Calculated properties

Task: estimate the ωB97X-D3(BJ) result for gaseous IrCp(CO)(thf) (name: carbonyl(cyclopentadienyl)(tetrahydrofuran)iridium).
Answer: energy of zero-point vibrations 5.808 eV

Q: What does r²SCAN+rVV10 give for one CO molecule in glassy TiSi₂O₆ (lowest-energy interstitial site of one cell, centre 2.62 Å from the nearest pristine host atom, shortest contact with the host C···Ti 2.60 Å, static configuration) (remark: a learned potential made the glass; bonds of the glass change; counted from a lower form of the glass)?
A: The QTAIM charge of the molecule is 0.00 e, the bond length of the molecule is 1.133 Å, the max. glass-atom displacement is 0.55 Å and the strain energy E_strain of the host glass is 0.17 eV.

Task: estimate the HSE result for the O–Zr complex (Oᵢ–Zr(Y)) in cubic yttrium oxide (Ia3̄, #206) (charge 0, spin 1/2, on the Y site with 6 O at a mean 2.28 Å, about C1 symmetry, nucleus: Y with 7 O at 2.23 to 2.52 Å, 2.52 Å from the atom with the most spin) (remark: this charge is never the stable one; the isotropic part lacks core polarization).
Answer: isotropic part of the ⁸⁹Y hyperfine tensor -0.37 MHz and Y-89 axial HFCC b (A∥ = a_iso + 2b) -1.40 MHz

Task: estimate the CCSD(T)//ωB97X-D3(BJ) result for the gas-phase ion-pair formation e⁻ + AlCl2(dmae) → AlCl2⁻ + dmae⁺ (rearranged) + e⁻ (dmae: 2-dimethylaminoethoxo) (remark: not checked against measurements).
Answer: thermodynamic threshold energy at 0 K 8.56 eV

Q: What does r²SCAN give for substitutional Ag on the Al site in wurtzite aluminum nitride (P6₃mc, #186) (spin-polarized, total moment 1 μB at charge state -1 and 0 μB at charge state -2)?
A: The ΔQ (-1/-2) is 1.97 amu^½ Å and the ΔR_max between charge states -1 and -2 is 0.22 Å.

Task: estimate the r²SCAN result for ZrO₂ (zirconia) (P4₂/nmc, #137) (tetragonal phase, tensile loading in the [100] direction, all other stress components relaxed) (remark: past the first instability in r2SCAN).
Answer: volume strain ε_V in tension at ε = 32.5% 28.2 %, volume strain ε_V in tension at ε = 35% 30.3 %, volume strain ε_V in tension at ε = 37.5% 32.6 % and volume strain ε_V in tension at ε = 40% 34.7 %

Q: What does ωB97X-D3(BJ) give for gaseous Te(NEtMe)2⁻ (doublet, anion of: bis(ethylmethylamido)tellurium)?
A: The energy of zero-point vibrations is 5.927 eV.

Q: What does GGA-PBEsol give for the band of the skeletal bend at Si bonded to two C, N and O (mixed with the antisymmetric Hf-O stretch of O bonded to two Hf and Si; the higher in wavenumber of 2 such; one mode per cell) at the reacting site after the step SiMe2(NMe2)2 → SiMe2(NMe2)* + NMe2* on m-HfO₂(1̄11) surface without adsorbates (cell covering 1.3 square nanometres) (remark: not checked against measurements; the product may have lower forms; less sure, as it couples to atoms that were held)?
A: The IR band intensity per simulation cell (electric field along the surface normal) is 5.1 km/mol.

Task: estimate the r²SCAN+rVV10 result for the reaction O-Ta(NMe2)4* → O-Ta(NMe2)2(NMeCH2)* + HNMe2 (hydrogen transfer between ligands; following O-H* + Ta(NMe2)5 → O-Ta(NMe2)4* + HNMe2; the grafted Ta is bonded to one O of the surface) on OH-terminated α-cristobalite SiO₂(101) with 4.9 OH nm⁻² as single silanols (calculated in a cell of 1.63 square nanometers).
Answer: slab HOMO energy vs. vacuum after reaction (any gas-phase product removed) -5.31 eV, slab LUMO energy relative to vacuum after the reaction step (any gaseous product removed) -1.12 eV and change in slab dipole per cell along the outward normal from before to after the step, once any volatile product has left -0.17 e Å

Q: What does r²SCAN+rVV10 give for (benzene)(1,3-cyclohexadiene)ruthenium adsorbed on W(110), with half a layer of O in threefold hollows (2×1) (intact molecule, surface coverage 0.88 nm^-2) (remark: partly dissociated, with a bond stretched by over 18%; at best metastable, as a reacted form is lower in r2SCAN+rVV10)?
A: The total Bader charge summed over the adsorbate atoms, net of nuclear charge is -0.05 e and the ΔΦ is -1.19 eV.

Task: estimate the r²SCAN result for an O atom (bonded to 1 In and 2 Ga; 3.48 Å from the defect) at an O vacancy (charge +2; the missing O was bonded to 2 Ga and 1 Zn; nearest metals Ga at 1.7 Å, Ga at 2.3 Å, Zn at 2.5 Å, Ga at 3.4 Å and Zn at 3.7 Å) in amorphous phase of In-Ga-Zn-O with 2:3:1 cation stoichiometry (remark: not checked against measurements; a learned potential made the glass; includes a lasting rearrangement of the glass; without the cell's charged background, about 0.2 eV higher per unit of positive charge; with the core hole its sign may differ).
Answer: initial-state ΔBE(O 1s) vs. the O mean in the defect-free film -0.16 eV and change in the atom's initial-state O 1s binding energy on introducing the defect 0.07 eV

Q: What does rev-vdW-DF2 give for an ordered monolayer of the amine C10H6F17N (R-NH2 → RNH2*, R = 1H,1H,2H,2H-perfluorodecyl) on clean Al(111) (remark: this kind of calculation missed its lab check)?
A: The surface density that minimises the energy per adsorbed molecule (2.42, 2.9 and 3.63 compared) is 2.42 molecules/nm².

Task: estimate the PBEsol on HSE06 geometries result for the vacancy–Hf complex (V(La)–Hf(La)) in hexagonal lanthanum oxide (charge +1, spin 1/2, about C1 symmetry, nucleus: La with 8 O at 2.29 to 2.95 Å, 2.79 Å from the atom with the most spin) (remark: a lower, rearranged state exists).
Answer: Voronoi spin population of the atom 0.002 electrons

Task: estimate the r²SCAN result for the vacancy–Si complex (V(Sb)–Si(Sb)) in cubic gallium antimonide (charge state +2, Cs symmetry).
Answer: Si–Ga separation averaged over 4 neighbours of the defect's silicon atom (64-site supercell, single-k-point sampling) 2.419 Å and net spin magnetic moment 0 μB

Q: What does RPBE give for Mo diffusion along the Σ3 (112)[1-10] symmetric tilt grain boundary in fcc Rh (remark: the same calculation in r2SCAN missed its lab check)?
A: The migration energy of the Mo–vacancy pair on Rh sites along [11̄0] is 1.18 eV, the migration energy of the Mo–vacancy pair on Rh sites along [111̄] is 1.29 eV, the diffusion barrier of the Mo interstitial or interstitialcy along [11̄0] is 0.74 eV and the diffusion barrier of the Mo interstitial or interstitialcy along [111̄] is 0.78 eV.

Q: What does r²SCAN-D4/SMD//B3LYP-D4 give for hydrolytic Zr–N bond scission by H2O in aqueous solution (oxidised zirconium nitride surface modelled as a ZrF₃-NHZr(OH)₃ cluster) (hydrolysis in pure water, 3 additional explicit water molecules) (remark: this method missed its lab check; the change with temperature is unreliable; the metal has fewer neighbors than in many solids, so may react far more easily than its film; the metal may hold too few waters; ωB97M-V's barriers on metals are below measured ones; forms with a further bridge, which can be much lower, were left out)?
A: The log10 of the Eyring rate constant per bond (s⁻¹) in pure water at 80 °C is 4.9 and the log10 of the Eyring rate constant per bond (s⁻¹) in pure water at 160 °C is 6.5.

Task: estimate the ωB97X-D3(BJ) result for the gas-phase protolysis MoCp2Cl2 + CH3OH → Mo(CH3O)CpCl2 + CpH.
Answer: reacting Mo-C bond length in reactant 1 2.22 Å, Mayer bond index for the Mo-C bond that reacts in the first reactant 2.61, first reactant's Hirshfeld charge on molybdenum 0.50 e, bond distance d(H–O) (reactant 2, reacting bond) 0.96 Å and H–O Mayer bond order in the second reactant (reacting bond) 0.98

Task: estimate the r²SCAN result for the (10-15)[1-210] symmetric tilt grain boundary in hcp Ru (pulled along its normal at 0 K with the lateral lattice held, 60-site bicrystal 2.7 Å across at its narrowest with boundaries 12 Å apart, 450 eV cutoff).
Answer: mean lateral stress σ_lat at the normal-stress peak, tension positive 13.3 GPa and shear stress τ on the boundary plane at maximum σ_n 0.0 GPa

Task: estimate the r²SCAN result for the (311) facet of Pt (platinum) (Fm3̄m, #225) (2.79 × 9.24 Å² cell, 15.4 Å slab cleaved along a stepped path) (remark: a lower, probably false magnetic state was set aside).
Answer: work function Φ 5.62 eV
As measured, Pt (Fm-3m) has a work function of 5.32 eV (Richardson plot, thermionic emission).

Q: What does transition-state theory on rev-vdW-DF2 with r²SCAN+rVV10's prefactor give for a single Sn adatom on bare WC(0001), ending in W (remark: the same calculation in r2SCAN+rVV10 missed its lab check on barriers)?
A: The k_hop per path along the easiest direction (T = 25 °C) is 4.7e+07 s⁻¹, the k_hop per path along the easiest direction (T = 100 °C) is 3.6e+08 s⁻¹, the k_hop per path along the easiest direction (T = 250 °C) is 3.6e+09 s⁻¹ and the k_hop per path along the easiest direction (T = 400 °C) is 1.3e+10 s⁻¹.

Task: estimate the r²SCAN result for a Ga atom (bonded to 4 O; 3.59 Å from the defect) at interstitial H (charge -1; as H on metal; nearest metals Zn at 1.7 Å, Zn at 1.7 Å, Ga at 2.9 Å, Zn at 3.1 Å and Ga at 3.4 Å) in amorphous phase of In-Ga-Zn-O with 1:3:6 cation stoichiometry (remark: not checked against measurements; a learned potential made the glass; usually not the lowest form at this charge; without the cell's charged background, about 0.2 eV higher per unit of positive charge; with the core hole its sign may differ).
Answer: initial-state ΔBE(Ga 1s) vs. the Ga mean in the defect-free film 0.01 eV and change in the atom's initial-state Ga 1s binding energy on introducing the defect -0.26 eV

Task: estimate the r²SCAN result for the 4H polytype of SiC (P6₃mc) with manganese substituted for 2.78% of its silicon atoms (1.3×10²¹ dopants per cm³) (neutral dopant in a periodic supercell, quasi-cubic site with 4 C neighbors, undoped r2SCAN lattice parameters, 3m site symmetry, without SOC) (remark: not checked against measurements; another form is close in energy, and other methods may prefer it).
Answer: shift of the lowest majority-spin VBM-derived level upon doping -0.124 eV, spectral weight (SW) of the lowest-energy majority-spin level arising from VBM splitting 83 %, doping-induced valence-band-edge shift ΔE_v for the second-lowest split component (majority spin) 1.539 eV and spectral weight of the second-lowest VBM-derived level (majority spin) 11 %

Q: What does r²SCAN+rVV10 with HSE06 band edges give for substitutional F on the S site in galena (lead sulfide) (using elemental reference phases for the atomic chemical potentials) (remark: not checked against measurements)?
A: The formation energy (E_F = E_g/2) is -2.05 eV and the preferred defect charge q with the electron chemical potential at mid-gap is 1 e.

Q: What does DD-PBE0 on HSE06 geometries give for Os on In's site in bixbyite In2O3 (Ia-3) (charge +1, spin 1, on the In site with 6 O at a mean 2.18 Å, about Ci symmetry, nucleus: In with 6 O at 2.13 to 2.24 Å, 3.36 Å from the atom with the most spin, mean of 2 alike)?
A: The NQCC of ¹¹⁵In is 138 MHz and the Voronoi spin population of the atom is 0.000 electrons.

Task: estimate the PBE0-D3(BJ)//ωB97X-D3(BJ) result for gaseous CrCp(CO)(NO)⁺ (doublet, cation of: carbonyl(cyclopentadienyl)(nitrosyl)chromium) (remark: a ground state's spin is unsure).
Answer: sextet–doublet electronic energy difference, E(sextet) − E(doublet) 0.46 eV

Task: estimate the optB88-vdW//rev-vdW-DF2 result for the surface reaction Mo(CH₂CHCHCH₂)₃(ads) → Mo(CH₂CHCHCH₂)₂(ads) + CH₂CHCHCH₂(ads) on Mo(110) at an initial CH₂CHCHCH₂ coverage of 1.7 nm⁻² (1.75 nm² of surface per periodic cell) (remark: the same calculation in rev-vdW-DF2 missed its lab check on clean surfaces' barriers; the barrier may be far too high, as the path may not begin at the reactant's lowest pose; a lower path, on which other bonds change too, may exist; only an estimate, as no saddle converged).
Answer: energy barrier for the surface reaction from the adsorbed initial state 2.40 eV

Q: What does GGA-PBEsol give for the band of the rock of NH2 bonded to Si (one mode per cell) at the reacting site before the step N-H* + N-HfCl3* → (N)2HfCl2* + HCl (earlier: HfCl4 binds at N-H and loses Cl as HCl) on β-Si3N4(0001) with 6.0 NH2 and 6.0 NH per nm² (1.5 nm² cell) (remark: not checked against measurements; less sure, as it couples to atoms that were held)?
A: The IR band intensity per simulation cell (electric field along the surface normal) is 4.9 km/mol.

Task: estimate the binary-encounter-Bethe (BEB) theory on G0W0 levels//ωB97X-D3(BJ) result for gaseous HfMeCl3 (name: trichloro(methyl)hafnium) (remark: not checked against measurements).
Answer: Maxwellian-averaged ionization rate coefficient at an electron temperature of 2 eV 2.9e-16 m³/s, Maxwellian-averaged ionization rate coefficient at an electron temperature of 3 eV 3e-15 m³/s, Maxwellian-averaged ionization rate coefficient at an electron temperature of 5 eV 2.2e-14 m³/s and Maxwellian-averaged ionization rate coefficient at an electron temperature of 10 eV 1.2e-13 m³/s

Task: estimate the r²SCAN result for Zn_Ta in a-TaB₂ (mean across local environments, one per site) (remark: a learned potential made the glass).
Answer: Q_B(Zn) 0.59 e, V_B(Zn) 10.6 Å³, local moment on the Zn atom 0 μB and d_NN of Zn 2.17 Å

Q: What does r²SCAN give for wurtzite AlN with Mg on 8.33% of the cation sites and Zr on 8.33% of the cation sites ((0001) film at +2% biaxial strain, one quasi-random Al40Mg4Zr4N48 cell, lowest unconstrained path found for polarization reversal in 48 formula units) (remark: not checked against measurements)?
A: The polarisation switching barrier is 68.9 meV per formula unit.

Task: estimate the r²SCAN result for an O vacancy with added H near the interface of monoclinic HfO2(001) on amorphous SiO2 (0.7 Å into the monoclinic HfO2 from interface 1) (remark: one site in one model; the defect moves or rebonds away from this site; the passivant doesn't stay bonded at the defect; a nearby site is lower; a lower state of another sort isn't counted; its depth differs with its charge; not checked against measurements).
Answer: binding energy E_b referenced to an isolated H atom, positive for a bound state, with the defect charge unchanged at +2 0.26 eV

Q: What does PBEsol ΔSCF on r²SCAN geometries give for an O atom (bonded to 1 Si at 1.57 Å and 1 La at 2.24 Å with an angle of 120°; bonded to the added La; 3.5 Å into the amorphous SiO2 from the electrode's outer plane) at La on Si's site (3.9 Å into the amorphous SiO2 from the electrode's outer plane) in a stack of amorphous SiO₂ sandwiched between Mo(110) electrodes with 1.8 additional O atoms/nm² (remark: atoms' shifts narrowly missed their lab check; one small model of the interface; the stack has a lower, rebuilt form; includes a wider rearrangement of the stack; atoms move off their sites; the shift's zero is unsure by a few tenths of an eV)?
A: The O 1s CLS vs. the mean BE 3–5.5 Å from the metal in defect-free a-SiO₂ is -2.55 eV, the initial-state contribution to the O 1s core-level shift relative to the average line 3 to 5.5 Å from the metal in defect-free amorphous SiO₂ is -1.41 eV and the final-state contribution to the O 1s core-level shift relative to the average line 3 to 5.5 Å from the metal in defect-free amorphous SiO₂ is -1.14 eV.